Calculated properties

τ-MnAl, point defect Ir_Mn, 1 in 16 | r2SCAN | length of lattice vector a 2.736 Å | c lattice constant 3.594 Å | average of the 12 shortest interatomic distances from the doping site 2.680 Å | volume change per atom 0.309 %
Ag₄Cl₃Br in I-42m, No. 121, point defect S_Cl (site 2 of 2), 1 in 12 | HSE06 | theoretical maximum bandgap in the neighbourhood of the Fermi energy 1.917 eV | theoretical ε(lowest unoccupied) − ε(highest occupied) 0.000 eV
Ti₂In in Cmcm, No. 63, (001) surface, 12.0 Å film | HSEsol | work function Φ 4.5 eV
Hf3Zr2C3N2 in Cm, S substituting for C (site 1 of 3), 1 in 9 | r2SCAN | energy of substitution 0.2 eV
Ti₈Si₂CN₃ in Cm, No. 8 | vdW-DF3-opt2 (remark: doubtful: it includes the strain energy of another functional's geometry) | energy of mixing ΔE_mix (reference states: Ti₄SiN₂ and Ti₄SiC₂, both in space group Cmcm) -6.568 meV per atom
Co2InAg3Cu4 in Amm2 | HSE06 (remark: doubtful: it includes the strain energy of another functional's geometry) | ΔEf 0.1 eV/atom
TiTa₆Nb₂ in P-3m1, No. 164, point defect Hf_Nb, 1 in 8 | HSE06 | density of states N(E) averaged over approximately EF ± 0.4 eV 1.076 states/eV per atom
Sr₄GeTeI₂ in P2/m, No. 10, neutral point defect Vac_I (site 1 of 2), 32-atom cell | r2SCAN | total magnetic moment per cell 1 μB | maximum local spin moment 0.024 μB
Ta₅Nb₃C₈ in R-3m, No. 166 | PBEsol | ΔEf -0.7 eV/atom
MnFeAs in P-62m, No. 189, (10-10) surface, 5.4 Å film | r2SCAN+rVV10 | density of states N(E) averaged over approximately EF ± 0.2 eV 0.577 states/eV per atom | spin polarization near the Fermi level -21.04 % | maximum local spin moment 3.712 μB
Ta₃WAl₁₂ in Immm, No. 71 | r2SCAN | average nearest-neighbor distance around W (CN = 12) 2.792 Å
RbScTl₂I₆ in R3, No. 146, neutral point defect Rb_Tl (site 1 of 2), 30-atom cell, from the pure elements | HSE06 (remark: doubtful: it includes the strain energy of another functional's geometry) | E_f -1.8 eV
delafossite CuGaO₂, point defect Na_Ga, 25% Na | r2SCAN+SOC | total magnetic moment per cell 1.985 μB | maximum local spin moment 0.338 μB | maximum absolute local orbital moment 0.019 μB
Mn₂CoZn, (110) film, about 8 Å thick, with Mg for the outermost Zn | PBEsol | net magnetic moment μ 1.8 μB per atom
La₂Ni₃Si₂, (001) film, about 12 Å thick (on the ordered crystal's own axes) | HSE06 | theoretical electronic band gap 0.0 eV
MgY₃Zn₄ in R-3m, No. 166, neutral point defect Vac_Zn (8-fold site), 32-atom cell, from the pure elements | PBEsol | E_f 1.2 eV
chalcopyrite CuGaTe₂, point defect Sn_Te, 1 in 16 | r2SCAN | energy of substitution 1.6 eV
MgCd₂HgTe₄ in I-42m, No. 121, point defect Al_Hg, 1 in 4 | r2SCAN (remark: doubtful) | energy of substitution 0.2 eV
Y₂Zn₂Al in P4/mbm, No. 127, (100) surface, 10.4 Å film | PBEsol | surface energy 1.3 J m⁻²
ZrO2 in P42/nmc, Ag substituting for Zr, 1 in 8 | HSE06 | c lattice constant 5.244 Å | average of the 4 shortest interatomic distances from the doping site 2.057 Å | volume change per atom 1.726 %
Sr₂PtZn in Amm2, No. 38 | HSE06 (remark: doubtful: it includes the strain energy of another functional's geometry) | ΔEf -0.6 eV/atom
CaPd₆In₆ in C2/m, No. 12, neutral point defect Ca_In (6-fold site), 26-atom cell | r2SCAN | density of states N(E) averaged over approximately EF ± 0.4 eV 0.445 states/eV per atom
NbRu₂NiAl₂ in Amm2, No. 38, (010) surface, 8.4 Å film | r2SCAN+rVV10 | work function Φ 4.7 eV
Cs₂Sr₂AsBi in P4mm, No. 99, point defect Te_Bi, 1 in 4 | r2SCAN+D3(BJ) | theoretical maximum bandgap in the neighbourhood of the Fermi energy 1.343 eV | theoretical ε(lowest unoccupied) − ε(highest occupied) 0.000 eV